{"formula": "amorphous InGaZnO4 (a-InGaZnO4)", "case": "O atom (bonded to 1 In, 1 Ga and 2 Zn; 3.34 Å from the defect) at an O vacancy (charge +2; the missing O was bonded to 1 Ga and 2 Zn; nearest metals Zn at 2.3 Å, Zn at 3.0 Å, Ga at 3.4 Å, Zn at 3.5 Å and Ga at 3.6 Å)", "xc": "HSE06 on r2SCAN geometries", "remark": "such values missed their lab check; a learned potential made the glass; includes a lasting rearrangement of the glass", "quadrupole coupling C_Q of ¹⁷O [MHz]": -2.57}
{"formula": "β-Si3N4(0001) with 6.0 NH2/nm² and 6.0 NH/nm²", "case": "band of the scissor of NH2 bonded to Si (3 modes per cell) at the reacting site before the step N-H* + Hf(OMe)4 → N-Hf(OMe)3* + MeOH, 1.5 nm² cell", "xc": "r2SCAN+rVV10", "remark": "not checked against measurements", "infrared intensity (per cell, field normal to the surface) [km/mol]": 94}
{"formula": "orthorhombic Au1 In2 Na1", "sg": "Cmcm, no. 63", "case": "r2SCAN structure, axes a < c < b", "xc": "LAK", "ballistic conductance per area (across the (001) plane) [×10¹⁵ S/m²]": 0.456, "ballistic conductance per area (across the (100) plane) [×10¹⁵ S/m²]": 0.448, "ballistic conductance per area (across the (010) plane) [×10¹⁵ S/m²]": 0.290, "ballistic conductance per area (across the (110) plane) [×10¹⁵ S/m²]": 0.425, "ballistic conductance per area (across the (101) plane) [×10¹⁵ S/m²]": 0.433, "ballistic conductance per area (across the (011) plane) [×10¹⁵ S/m²]": 0.401}
{"formula": "fifth intermediate in the aqueous cleavage of the Si-N bond of Si(NH2)2(OH)-NHSiH3 (a cluster model of silicon nitride) by water (helped by H3PO4)", "case": "3 further explicit waters, etchant at 1 mol/L, associative path; at this point: adduct", "xc": "B3LYP-D4/C-PCM", "Si-N distance (bond to the leaving group) [Å]": 1.723}
{"formula": "Cl/Si(001)-(2×1)", "case": "reaction GeH2(g) + Cl* → GeH2Cl* (insertion in a surface bond) at a surface Ge atom next to Ge, 2.36 nm² cell", "xc": "r2SCAN+rVV10", "length of the new Ge-Ge bond in the product [Å]": 2.45, "length of the new Ge-Cl bond in the product [Å]": 2.15}
{"formula": "non-crystalline In-Ga oxide of metal composition In:Ga = 2:1", "case": "H atom (of a hydroxyl; nearest O at 0.980 and 2.24 Å; its O has In at 2.19 Å (which has 6 O), In at 2.23 Å (6 O), In at 2.40 Å (5 O)) at interstitial H (charge +1; as a hydroxyl; nearest metals In at 2.6 Å, In at 2.6 Å, In at 2.9 Å, In at 3.2 Å and Ga at 3.4 Å)", "xc": "r²SCAN", "remark": "such values missed their lab check, which had only other elements; a learned potential made the glass", "quadrupole coupling C_Q of ²H [MHz]": 0.259, "field-gradient asymmetry η": 0.04}
{"formula": "α-cristobalite SiO2(101) surface with 4.9 Cl atoms per nm²", "case": "(dimethylamino)trimethylsilane adsorbed, 1.63 nm² cell", "xc": "transition-state theory on ωB97M-V//r2SCAN+rVV10", "remark": "not checked against measurements", "log10 of the rate constant of molecular desorption in s⁻¹ (150 °C)": 12.3}
{"formula": "MgCl⁺ formation from gas-phase MgClBr (e⁻ + MgClBr → MgCl⁺ + Br + 2e⁻)", "xc": "r2SCAN-D4//ωB97X-D3(BJ)", "remark": "not checked against measurements", "thermochemical threshold energy at 0 K [eV]": 11.88}
{"formula": "amorphous phase of In-Ga-Zn-O with 2:3:1 cation stoichiometry", "case": "O atom (bonded to 2 In and 1 Ga at 1.95 to 2.13 Å), defect-free, quenched sample 1", "xc": "HSE06 on r2SCAN geometries", "remark": "such values missed their lab check; a learned potential made the glass", "quadrupole coupling C_Q of ¹⁷O [MHz]": 6.26}
{"formula": "SrPd5", "sg": "P6/mmm", "xc": "RPBE + Boltzmann transport", "remark": "the same calculation in r2SCAN missed its lab check", "phonon-limited resistivity at 295 K (along a) [μΩ cm]": 24.0, "phonon-limited resistivity at 295 K (along c) [μΩ cm]": 18.5, "phonon-limited resistivity at 295 K (averaged over directions) [μΩ cm]": 21.8}
{"formula": "(110)-oriented TiO2/SnO2 superlattice in the rutile structure", "case": "1 and 3 cation planes in turn, stress-free, space group Pm, the ideal rutile cell's axes a ≤ b", "xc": "r2SCAN+rVV10", "remark": "not checked against measurements; undoped rutile TiO2 comes out much too soft", "mean polar displacement of Ti along a [Å]": 0.135, "mean polar displacement of Ti along b [Å]": 0.135, "mean polar displacement of Ti along c [Å]": 0.060, "ionic polarization from formal charges [μC/cm²]": 9.4}
{"formula": "reaction RhF6(g) + 2 (CH3)2NNH2(g) → Rh(s) + 2 CH3NCH2(g) + N2(g) + 6 HF(g)", "xc": "rev-vdW-DF2", "remark": "this method missed its lab check, putting depositions too far uphill", "electronic reaction energy [eV]": -6.18, "reaction free energy with each gas at 1 bar (200 °C) [eV]": -10.85, "reaction free energy with each gas at 1 bar (300 °C) [eV]": -11.73, "reaction free energy with each gas at 1 bar (400 °C) [eV]": -12.61}
{"formula": "monoclinic Hf1 O4 Zr1", "sg": "Pc, no. 7", "case": "interstitial Ar atom, an ordered alloy, in the lowest form on its migration path", "xc": "GGA-PBEsol", "remark": "depends on the cell's size; a rival form or path lies close; not checked against measurements", "lowest principal value of the elastic dipole (positive if it expands the crystal) (charge 0) [eV]": 16.2, "middle principal value of the elastic dipole (positive if it expands the crystal) (charge 0) [eV]": 22.6, "highest principal value of the elastic dipole (positive if it expands the crystal) (charge 0) [eV]": 32.0}
{"formula": "hexagonal B2 Mg1 Ni3", "sg": "P6422, no. 181", "case": "r2SCAN structure", "xc": "PBEsol + Boltzmann transport with a constant mean free path", "remark": "the same calculation in r2SCAN missed its lab check; so anisotropic that a polycrystal's value can lie far from the mean", "ordinary weak-field Hall coefficient at 295 K (negative if electron-like) (field along a) [×10⁻¹⁰ m³/C]": 21.7, "ordinary weak-field Hall coefficient at 295 K (negative if electron-like) (field along c) [×10⁻¹⁰ m³/C]": -3.77, "ordinary weak-field Hall coefficient at 295 K (negative if electron-like) (averaged over directions) [×10⁻¹⁰ m³/C]": 13.2}
{"formula": "a bilayer of α-In2Se3-type Ga2S3 (fourfold side up) on α-In2Se3-type Ga2S3 (fourfold side down) in AbBcA BcAaB stacking", "case": "sites lettered from the bottom, anions in capitals", "xc": "rev-vdW-DF2", "remark": "not checked against measurements", "valence band maximum relative to the vacuum above [eV]": -5.524, "conduction band minimum relative to the vacuum above [eV]": -3.988}
{"formula": "OH-terminated α-Al2O3(0001) with 15.3 bridging OH nm⁻²", "case": "band of the bend of OH bonded to two Al and Hf (the higher in wavenumber of 2 such; 2 modes per cell) at the reacting site after the step O-H* + HfCl4 → O-HfCl3* + HCl, 1.4 nm² cell", "xc": "r2SCAN+rVV10", "remark": "such values missed their lab check in r2SCAN+rVV10; the product may have lower forms", "harmonic wavenumber (intensity-weighted mean) [cm-1]": 1106, "harmonic wavenumber with D in place of H [cm-1]": 825}
{"formula": "I-covered W(110) (3.5 I atoms per nm² on the terrace)", "case": "etch step *WI + *I → WI2(g) (the W is an adatom, and takes I from the terrace), 1.13 nm² cell", "xc": "rev-vdW-DF2//r2SCAN+rVV10", "remark": "not checked against measurements; another form of the site takes a further ligand with no barrier; the open-shell product is less sure", "overall barrier (largest rise from any state to a later one, desorption included) [eV]": 7.40}
{"formula": "cubic Al4 Cu9", "sg": "P-43m, no. 215", "xc": "rev-vdW-DF2", "harmonic enthalpy of formation at 298 K [eV/atom]": -0.211}
{"formula": "bare Mo(110)", "case": "reaction MoO2Cl2 → MoO2Cl2* (between the inhibitors) at a full inhibitor layer of ethanol (bound by EtOH → C2H5O* + ½ H2; 5.9 per nm²), 1.54 nm² cell, gas at 10 Pa", "xc": "transition-state theory on rev-vdW-DF2//r2SCAN+rVV10", "remark": "not checked against measurements; from a constrained structure, not a true saddle; the adsorbed precursor is ionized, so this holds only at about one per cell; the inhibitors move aside, over an unknown barrier; the top may be a constrained point on the way into the layer; with estimated vibrations", "log10 of the rate constant of the reaction from the adsorbed state in s⁻¹ (400 °C)": 8.8}
{"formula": "gaseous ZnCp2", "case": "name: bis(cyclopentadienyl)zinc", "xc": "binary-encounter-Bethe (BEB) theory on Hartree-Fock orbitals with an ωB97M-V threshold", "remark": "not checked against measurements", "electron-impact ionization rate coefficient (Maxwellian electrons, kT = 2 eV) [m³/s]": 1.4e-15, "electron-impact ionization rate coefficient (Maxwellian electrons, kT = 3 eV) [m³/s]": 7.9e-15, "electron-impact ionization rate coefficient (Maxwellian electrons, kT = 5 eV) [m³/s]": 4e-14, "electron-impact ionization rate coefficient (Maxwellian electrons, kT = 10 eV) [m³/s]": 1.8e-13}
{"formula": "two-atom system of uncharged Ru and Pd in free space", "case": "lowest electronic state found, spin-unrestricted", "xc": "scalar-relativistic MP2", "remark": "less sure, as one determinant describes the pair poorly; unlike r2SCAN's", "net number of unpaired spins (1.8 Å apart)": 2}
{"formula": "gas-phase dissociative ionization e⁻ + c-C4H3F5 → C4H3F4 (SMILES F[C]1CC(F)C1(F)F) + F⁺ + 2 e⁻", "case": "parent molecule: 1,1,2,2,3-pentafluorocyclobutane", "xc": "r2SCAN-D4//ωB97X-D3(BJ)", "thermochemical threshold energy at 0 K [eV]": 22.43}
{"formula": "amorphous HfO2 sandwiched between TiN(001) electrodes with 5.2 additional O atoms/nm²", "case": "Hf atom (bonded to 7 O at 2.05 to 2.40 Å; 2.5 Å from the defect's centre; 3.5 Å into the amorphous HfO2 from the electrode's outer plane) at an O vacancy (2.1 Å into the amorphous HfO2 from the electrode's outer plane) in a stack", "xc": "PBEsol ΔSCF on r2SCAN geometries", "remark": "atoms' shifts narrowly missed their lab check; one small model of the interface; the stack has a lower, rebuilt form; the oxide's binding energies are probably too high", "difference of the Hf 4f binding energy from that of gaseous HfF4 (the solid's counted from the Fermi level, and the gas's from the vacuum level) [eV]": -8.30}
{"formula": "the gas-phase dissociation HfF3(NMe2)⁺ → HfF3 + NMe2⁺", "xc": "ωB97M-V//ωB97X-D3(BJ)", "remark": "not checked against measurements; a structure keeps a stray imaginary mode; a ground state's spin is unsure; the ion is taken intact, though it has a lower isomer", "dissociation energy at 0 K [eV]": 4.42}
{"formula": "CCCHCCO adsorbed on Cu(111)", "xc": "rev-vdW-DF2", "shortest bond from adsorbate C to surface Cu [Å]": 1.94, "longest C-C bond length within the adsorbate [Å]": 1.41, "C-H bond length within the adsorbate [Å]": 1.10, "C-O bond length within the adsorbate [Å]": 1.17}
{"formula": "orthorhombic N2 O1 Si2", "sg": "Cmc21, no. 36", "case": "C replacing Si", "xc": "r²SCAN", "Bader charge of the C atom (defect charge 0) [e]": 1.46, "Bader charge of the C atom (defect charge -2) [e]": 0.59}
{"formula": "bare TiN(100)", "case": "reaction [C4H9O3P]H* + MoOCl4 → [C4H9O3P]MoOCl3* + HCl at a full inhibitor layer of butylphosphonic acid (bound by BuPO3H2 → PC4H10O3* + ½ H2; 5.6 per nm²), 1.78 nm² cell, gas at 10 Pa", "xc": "transition-state theory on rev-vdW-DF2//r2SCAN+rVV10", "remark": "not checked against measurements; each molecule is taken to wait as the bound ion; from a constrained structure, not a true saddle; its electronic state is in doubt; the adsorbed precursor is ionized, so this holds only at about one per cell; the final products' energy is unknown; with estimated vibrations", "log10 of the net rate per site in s⁻¹, ignoring competing reactions (250 °C)": -53.2, "log10 of the net rate per site in s⁻¹, ignoring competing reactions (400 °C)": -41.8, "log10 of the net rate per site in s⁻¹, ignoring competing reactions (550 °C)": -34.5}
{"formula": "two-atom system of uncharged Mn and Rh in free space", "case": "lowest electronic state found, relative to the separate atoms", "xc": "scalar-relativistic ωB97M-V", "remark": "not checked against measurements", "interaction energy (0.6 Å apart) [eV]": 997.7, "interaction energy (0.7 Å apart) [eV]": 540.5, "interaction energy (0.8 Å apart) [eV]": 305.1, "interaction energy (0.9 Å apart) [eV]": 179.1, "interaction energy (1 Å apart) [eV]": 107.5, "interaction energy (1.1 Å apart) [eV]": 64.41}
{"formula": "ligand dissociation step on Al-terminated gamma-TiAl(110) (Al(N(CH3)2)Br2* → AlBr2* + N(CH3)2*)", "xc": "harmonic transition-state theory on optB88-vdW//rev-vdW-DF2", "remark": "the same calculation in rev-vdW-DF2 missed its lab check on barriers", "log10 of the forward rate constant in s⁻¹ (200 °C)": 4.5, "log10 of the forward rate constant in s⁻¹ (300 °C)": 6.1, "log10 of the forward rate constant in s⁻¹ (400 °C)": 7.2, "log10 of the backward rate constant in s⁻¹ (300 °C, per site at unit coverages)": 8.5, "log10 of the reaction probability per collision from the gas (300 °C)": 0.0}
{"formula": "B2 LuIr", "sg": "Pm-3m, no. 221", "case": "r2SCAN structure", "xc": "GGA-PBEsol", "product ρλ of resistivity and mean free path (constant mean free path) [×10⁻¹⁶ Ω m²]": 18.7}
{"formula": "an O vacancy near the interface of amorphous SiO2 on amorphous InGaZnO4", "case": "3.1 Å into the amorphous InGaZnO4 from interface 2, total charge 0, reaction: the O vacancy + H2 → 2 H on its cations", "xc": "HISS", "remark": "one path at one site in one model; an end point may not be fully relaxed; the path dips below its start; the path dips below its end; the reactants have a lower arrangement; not checked against measurements", "reaction energy (final less initial state) [eV]": -1.18}
{"formula": "Si(100)-(2×1), with one OH and one H on each dimer, and every OH on the same side of the row", "case": "recoil ejection of Si(OH) from the surface, kick along the outward normal to the group Si(OH) as a whole, which has 3 Si-Si bonds to the surface and whose Si lies 2.04 Å below the highest atom, 1.18 nm² cell at 0 K, one trajectory after a recoil of 8.674 eV", "xc": "r2SCAN molecular dynamics", "largest displacement in the slab (as the Si(OH) comes clear) [Å]": 1.19}